1. Zr6PdZn (space group Pm-3): r²SCAN bulk modulus B 108 GPa
2. In2V2O7 (space group C2/m, #12): r2SCAN+U, with HSE06's ε∞ frequency of the highest optical mode at the Γ point (LO–TO splitting included) 843 cm⁻¹, static birefringence 2.991
3. MgZn4S5 (space group I-4): HSE06 computed smallest direct band-gap energy E_g,dir 3.64 eV
4. ZrCoGe (space group Pnma, #62): r²SCAN largest atomic magnetic moment 1.18 μB, magnetisation μ_0M 0.00 T, absolute value of the spin polarization at E_F 0.00 %, min(E_non-FM) − E_FM -10 meV per magnetic atom
5. Li2HfP2 (space group P-4m2, #115), temperature: 300: r2SCAN+rVV10 maximum directional lattice thermal conductivity at 300 K from the Boltzmann transport equation with r2SCAN 7.70 W/(m K), isotopically pure average lattice thermal conductivity at 300 K (r2SCAN, BTE) 6.82 W/(m K), four-phonon scattering fraction for heat-carrying modes at 300 K from the Boltzmann transport equation with r2SCAN 5.8 %, thermal-conductivity-weighted median phonon mean free path at 300 K from r2SCAN BTE calculations 36.6 nm, lattice thermal conductivity along the a axis at 300 K from the Boltzmann transport equation with r2SCAN 7.70 W/(m K), κ_L along b at 300 K (r2SCAN, phonon BTE) 7.70 W/(m K)
6. Ca2Ge7O16 (space group P-4b2, #117): r²SCAN crystallographic density D_x 4.66 g/cm^3, formation energy with respect to competing phases 2 meV per atom, cohesive energy 5.19 eV atom⁻¹
7. Sn2Te3 (space group R-3m): r2SCAN+rVV10 thermal-conductivity-weighted median phonon mean free path at 300 K from r2SCAN BTE calculations 15.4 nm, four-phonon scattering fraction for heat-carrying modes at 300 K from the Boltzmann transport equation with r2SCAN 7.8 %
8. Cu2ZrTe2Se (space group C2/m, #12), temperature: 300, mass of: Te, mass: 32.0: Boltzmann equation in r2SCAN, with Te's mass set to 32 share of κ_lat due to interband phonon tunnelling at 300 K (r2SCAN, Boltzmann equation, mass substitution on one element) 2.99 %, four-phonon scattering fraction for heat-carrying modes at 300 K from the Boltzmann transport equation with r2SCAN and an altered atomic mass for one element 10.4 %, phonon MFP at 50% κ_L accumulation at 300 K from the r2SCAN BTE with the atomic mass of one element modified 57.6 nm, r2SCAN phonon thermal conductivity in the a direction at 300 K from Boltzmann transport theory with one element's mass artificially altered 2.51 W/(m K), r2SCAN lattice thermal conductivity κ_lat in the b direction at 300 K from the Boltzmann transport equation with one element's mass altered 4.99 W/(m K), lattice thermal conductivity along the c axis at 300 K (BTE, r2SCAN, one element's mass modified) 1.78 W/(m K)
9. FeAl3 (space group P42/mnm): HSE06 computed smallest direct band-gap energy E_g,dir 1.40 eV
10. KReO4 (space group I41/a): r²SCAN shear modulus G 14 GPa, E 35 GPa
11. Hf2Zr2C3O (space group R-3m, #166), gap: HSE06: an index that was given by hand (remark: with an index that was given by hand) two-pitch best-focus delta of the mask 5.6 nm, thickness needed to block 193 nm light to OD 3 56 nm, dense L/S contrast of the mask 97.3 %, n (film, λ = 193 nm) 2.08, k_film(193 nm) 1.88
12. germanium monosulfide (space group Cmcm, #63): Boltzmann equation in r2SCAN+D4 Wigner coherence term as a fraction of the total lattice thermal conductivity at 300 K (r2SCAN, Boltzmann transport) 0.78 %, mean phonon thermal conductivity κ_ph at 300 K calculated using r2SCAN with van der Waals corrections 8.5 W/(m K), mean relative spectral width of the phonon modes at 300 K from Boltzmann transport theory at the r²SCAN level 1.78 %, lattice thermal conductivity along the least conductive direction at 300 K (BTE, r2SCAN) 1.09 W/(m K), ratio of largest to smallest principal lattice thermal conductivity at 300 K from the phonon Boltzmann equation at the r²SCAN level 13.43 [experimental value: GeS (Pnma): thermal conductivity 2 W/(m K) (single crystal, 298 K, approximate)]
13. Ca4RhIn (space group P-1, #2), non-spin-polarized: r²SCAN ΔE_f -0.42 eV atom⁻¹
14. CaMg14ZnO16 (space group I4/mmm, #139): HSE06 mean atomic volume 9.6 A^3/atom
15. NbGeAs (space group P4/nmm, #129): r²SCAN crystallographic density D_x 7.81 g/cm^3, formation energy with respect to competing phases 21 meV per atom, cohesive energy 4.89 eV atom⁻¹, density of states at the Fermi energy 0.31 per eV per atom
16. vanadium monoxide (space group Pmmn, #59): Boltzmann equation in the hybrid HSE06 (remark: without scattering by spins) κ_L anisotropy (max/min) at 300 K from the HSE06 phonon BTE 1.37, lattice contribution to the thermal conductivity at 300 K, minimized over direction (Boltzmann equation, HSE06 hybrid functional) 49.38 W/(m K), average lattice thermal conductivity at 300 K (HSE06) 58.3 W/(m K)
17. Cd4TeSe3 (space group I-42m, #121): r2SCAN+rVV10 shear modulus G 14 GPa, E 39 GPa
18. Sn3S4 (space group C2/m, #12): perturbation theory (r2SCAN) ion-clamped dielectric constant passed to AMSET 13.1
19. FeCo2 (space group P4/mmm, #123): r²SCAN color coordinate difference a* − b* 3.6
20. Zr2P3S (space group P4mm): r2SCAN+rVV10, with independent particles k_film(365 nm) 2.41, n (film, λ = 365 nm) 3.03
21. Sc4SbS3 (10-16) surface (space group P63/mmc, #194): r²SCAN workfunction 3.56 eV
22. ScZr2In (space group I4/mmm, #139): PBEsol mean atomic volume 21.6 A^3/atom
23. scheelite zirconium germanate, temperature: 300: PBEsol κ_L in the highest-conductivity direction (BTE, PBEsol, 300 K) 12.84 W/(m K), average lattice thermal conductivity of the isotopically pure crystal at 300 K (BTE, PBEsol) 11.59 W/(m K), four-phonon scattering fraction for heat-carrying phonons at 300 K (BTE, PBEsol) 2.0 %, Λ_50 (PBEsol phonon BTE, 300 K) 30.7 nm, κ_L along a at 300 K (PBEsol, phonon BTE) 12.84 W/(m K), BTE-calculated LTC parallel to the b axis at 300 K using the PBEsol functional 12.84 W/(m K)
24. Nd2Rh4Sn3 (space group Cmce, #64): r²SCAN mean atomic volume 20.2 A^3/atom